Compound  Case  Method  Remark  Result
amorphous ternary oxide containing indium and gallium in a mole ratio of 3 to 1  In atom (bonded to 6 O; 3.62 Å from the defect) at an O vacancy (charge +2; the missing O was bonded to 2 In and 1 Ga; nearest metals In at 2.5 Å, In at 2.6 Å, Ga at 2.9 Å, Ga at 3.1 Å and In at 3.5 Å)  LAK on r2SCAN geometries  such values missed their lab check, which had only other elements; a learned potential made the glass; the sign means little, as η is near 1  ¹¹⁵In quadrupolar coupling constant C_Q -232 MHz
amorphous In-Zn oxide (In:Zn = 5:1)  In atom (bonded to 5 O and 1 H; to 5 O without the defect; 2.02 Å from the defect) at interstitial H (charge -1; as H on metal; nearest metals In at 2.0 Å, In at 2.0 Å, In at 2.7 Å, In at 3.1 Å and In at 3.2 Å)  LAK on r2SCAN geometries  such values missed their lab check, which had only other elements; a learned potential made the glass; usually not the lowest form at this charge; includes a lasting rearrangement of the glass  ¹¹⁵In quadrupolar coupling constant C_Q 89 MHz
amorphous indium gallium zinc oxide with an atomic ratio of In:Ga:Zn = 3:1:2  In atom (bonded to 5 O at 2.07 to 2.28 Å), non-defective cell, melt-quench realization 3  HSE06 on r2SCAN geometries  such values missed their lab check, which had only other elements; a learned potential made the glass  ¹¹⁵In quadrupolar coupling constant C_Q -165 MHz
amorphous indium gallium zinc oxide with an atomic ratio of In:Ga:Zn = 3:1:1  In atom (bonded to 6 O; 3.17 Å from the defect) at interstitial H (charge -1; as H on metal; nearest metals Ga at 1.6 Å, Ga at 2.1 Å, Ga at 3.1 Å, In at 3.2 Å and In at 3.2 Å)  r²SCAN  such values missed their lab check, which had only other elements; a learned potential made the glass; usually not the lowest form at this charge; the sign means little, as η is near 1  ¹¹⁵In quadrupolar coupling constant C_Q -188 MHz; asymmetry parameter of the nuclear quadrupole interaction 0.90
amorphous ternary oxide containing indium and zinc in a mole ratio of 2 to 1  In atom (bonded to 5 O at 2.06 to 2.23 Å), non-defective cell, melt-quench realization 2  r²SCAN  such values missed their lab check, which had only other elements; a learned potential made the glass  ¹¹⁵In quadrupolar coupling constant C_Q 227 MHz; asymmetry parameter of the nuclear quadrupole interaction 0.80
InGaZnO4 in the amorphous phase  In atom (bonded to 6 O at 2.13 to 2.52 Å), non-defective cell, melt-quench realization 1  LAK on r2SCAN geometries  such values missed their lab check, which had only other elements; a learned potential made the glass  ¹¹⁵In quadrupolar coupling constant C_Q 165 MHz
amorphous indium gallium zinc oxide with an atomic ratio of In:Ga:Zn = 2:1:1  In atom (bonded to 6 O; to 5 O without the defect; 2.62 Å from the defect) at interstitial H (charge -1; as a hydroxyl; nearest metals In at 2.4 Å, In at 2.6 Å, Zn at 2.6 Å, In at 2.6 Å and In at 3.3 Å)  LAK on r2SCAN geometries  such values missed their lab check, which had only other elements; a learned potential made the glass; it may ionize in a larger cell; metals trap two of the electrons, and in HSE06 such forms are almost never as stable as charge +1  ¹¹⁵In quadrupolar coupling constant C_Q -121 MHz
amorphous ternary oxide containing indium and gallium in a mole ratio of 1 to 1  In atom (bonded to 5 O at 2.05 to 2.22 Å), non-defective cell, melt-quench realization 4  LAK on r2SCAN geometries  such values missed their lab check, which had only other elements; a learned potential made the glass  ¹¹⁵In quadrupolar coupling constant C_Q 234 MHz
amorphous indium gallium zinc oxide with an atomic ratio of In:Ga:Zn = 4:2:3  In atom (with a share of the trapped electrons; neighbours O at 2.12, 2.16, 2.18 and 2.20 Å; nearest metal In at 3.09 Å; 2.07 Å from the defect) at an O vacancy (charge 0; the missing O was bonded to 3 In and 1 Zn; nearest metals In at 1.7 Å, In at 2.1 Å, Zn at 2.4 Å, In at 2.7 Å and Zn at 3.1 Å)  LAK on r2SCAN geometries  such values missed their lab check, which had only other elements; a learned potential made the glass; it may ionize in a larger cell  ¹¹⁵In quadrupolar coupling constant C_Q 259 MHz; asymmetry parameter of the nuclear quadrupole interaction 0.55
amorphous indium gallium zinc oxide with an atomic ratio of In:Ga:Zn = 1:2:1  In atom (bonded to 6 O; 3.45 Å from the defect) at interstitial H (charge -1; as H on metal; nearest metals Ga at 1.6 Å, Zn at 2.1 Å, Ga at 2.7 Å, Ga at 3.1 Å and Ga at 3.2 Å)  LAK on r2SCAN geometries  such values missed their lab check, which had only other elements; a learned potential made the glass; usually not the lowest form at this charge; includes a lasting rearrangement of the glass  ¹¹⁵In quadrupolar coupling constant C_Q 244 MHz
amorphous In-Ga-Zn oxide (In:Ga:Zn = 2:2:1)  In atom (bonded to 6 O at 2.03 to 2.42 Å), defect-free, quenched sample 5  r2SCAN with semicore states  such values missed their lab check, which had only other elements; a learned potential made the glass  ¹¹⁵In quadrupolar coupling constant C_Q -376 MHz
amorphous ternary oxide containing indium and zinc in a mole ratio of 1 to 1  In atom (bonded to 6 O; to 5 O without the defect; 2.59 Å from the defect) at interstitial H (charge +1; as a hydroxyl; nearest metals In at 2.6 Å, In at 2.6 Å, In at 2.7 Å, In at 2.8 Å and In at 2.8 Å)  HSE06 on r2SCAN geometries  such values missed their lab check, which had only other elements; a learned potential made the glass; includes a lasting rearrangement of the glass  ¹¹⁵In quadrupolar coupling constant C_Q -224 MHz
amorphous In-Ga-Zn oxide (In:Ga:Zn = 4:1:1)  In atom (bonded to 5 O at 2.09 to 2.21 Å), defect-free, quenched sample 1  HSE06 on r2SCAN geometries  such values missed their lab check, which had only other elements; a learned potential made the glass  ¹¹⁵In quadrupolar coupling constant C_Q 132 MHz
amorphous In-Ga-Zn oxide (In:Ga:Zn = 10:1:1)  In atom (bonded to 6 O; 3.05 Å from the defect) at an O vacancy holding two H (charge 0; as two H on metals; the missing O was bonded to 4 In; nearest metals In at 2.1 Å, In at 2.2 Å, In at 2.3 Å, In at 2.3 Å and In at 3.4 Å)  r²SCAN  such values missed their lab check, which had only other elements; a learned potential made the glass  ¹¹⁵In quadrupolar coupling constant C_Q 246 MHz; asymmetry parameter of the nuclear quadrupole interaction 0.74
In2O3 in the amorphous phase  In atom (bonded to 6 O at 2.05 to 2.47 Å), non-defective cell, melt-quench realization 1  r²SCAN  such values missed their lab check, which had only other elements; a learned potential made the glass  ¹¹⁵In quadrupolar coupling constant C_Q 208 MHz; asymmetry parameter of the nuclear quadrupole interaction 0.39
amorphous In-Ga-Zn oxide (In:Ga:Zn = 2:1:3)  In atom (bonded to 6 O; 3.85 Å from the defect) at interstitial H (charge -1; as a hydroxyl; nearest metals Zn at 2.4 Å, Ga at 2.5 Å, In at 2.7 Å, In at 2.7 Å and In at 2.7 Å)  LAK on r2SCAN geometries  such values missed their lab check, which had only other elements; a learned potential made the glass; metals trap two of the electrons, and in HSE06 such forms are almost never as stable as charge +1; includes a lasting rearrangement of the glass; the sign means little, as η is near 1  ¹¹⁵In quadrupolar coupling constant C_Q 181 MHz
amorphous indium gallium zinc oxide with an atomic ratio of In:Ga:Zn = 1:1:2  In atom (bonded to 6 O; 2.58 Å from the defect) at interstitial H (charge +1; as a hydroxyl; nearest metals Zn at 2.2 Å, Zn at 2.5 Å, In at 2.6 Å, In at 2.8 Å and In at 2.8 Å)  HSE06 on r2SCAN geometries  such values missed their lab check, which had only other elements; a learned potential made the glass; the sign means little, as η is near 1  ¹¹⁵In quadrupolar coupling constant C_Q 141 MHz
amorphous indium gallium zinc oxide with an atomic ratio of In:Ga:Zn = 3:2:1  In atom (bonded to 6 O; 3.05 Å from the defect) at an O vacancy holding one H (charge -1; as H on metal; the missing O was bonded to 2 In and 2 Ga; nearest metals In at 2.0 Å, In at 2.3 Å, Ga at 2.3 Å, Ga at 2.3 Å and In at 2.9 Å)  LAK on r2SCAN geometries  such values missed their lab check, which had only other elements; a learned potential made the glass; it may ionize in a larger cell; metals trap two of the electrons, and in HSE06 such forms are almost never as stable as charge +1  ¹¹⁵In quadrupolar coupling constant C_Q -306 MHz
amorphous In-Ga-Zn oxide (In:Ga:Zn = 1:4:1)  In atom (bonded to 5 O at 2.08 to 2.20 Å), defect-free, quenched sample 2  r2SCAN with semicore states  such values missed their lab check, which had only other elements; a learned potential made the glass  ¹¹⁵In quadrupolar coupling constant C_Q 105 MHz
amorphous indium gallium zinc oxide with an atomic ratio of In:Ga:Zn = 1:1:4  In atom (bonded to 5 O; 2.00 Å from the defect) at an O vacancy (charge +2; the missing O was bonded to 1 In and 3 Zn; nearest metals In at 2.0 Å, Zn at 2.4 Å, Zn at 2.4 Å, Zn at 2.5 Å and Zn at 3.1 Å)  HSE06 on r2SCAN geometries  such values missed their lab check, which had only other elements; a learned potential made the glass  ¹¹⁵In quadrupolar coupling constant C_Q 111 MHz
amorphous ternary oxide containing indium and gallium in a mole ratio of 1 to 2  In atom (bonded to 5 O; to 6 O without the defect; 2.59 Å from the defect) at interstitial H (charge -1; as a hydroxyl; nearest metals In at 2.6 Å, In at 2.8 Å, Ga at 2.9 Å, Ga at 3.0 Å and Ga at 3.4 Å)  LAK on r2SCAN geometries  such values missed their lab check, which had only other elements; a learned potential made the glass; metals trap two of the electrons, and in HSE06 such forms are almost never as stable as charge +1  ¹¹⁵In quadrupolar coupling constant C_Q 180 MHz
amorphous indium gallium zinc oxide with an atomic ratio of In:Ga:Zn = 1:3:2  In atom (bonded to 5 O; 2.77 Å from the defect) at interstitial H (charge -1; as a hydroxyl; nearest metals Zn at 2.4 Å, In at 2.7 Å, Ga at 2.7 Å, Zn at 2.7 Å and In at 2.8 Å)  LAK on r2SCAN geometries  such values missed their lab check, which had only other elements; a learned potential made the glass; metals trap two of the electrons, and in HSE06 such forms are almost never as stable as charge +1; includes a lasting rearrangement of the glass  ¹¹⁵In quadrupolar coupling constant C_Q 287 MHz